Calculated properties

Calculations on orthorhombic Sr(ClO2)2 in Ccce, #68 with HSE06 yield a theoretical VBM–CBM gap of 4.05 eV.
With HSE06, we obtain for orthorhombic BaSrO2 in Pmmn, #59 a theoretical VBM–CBM gap of 3.63 eV.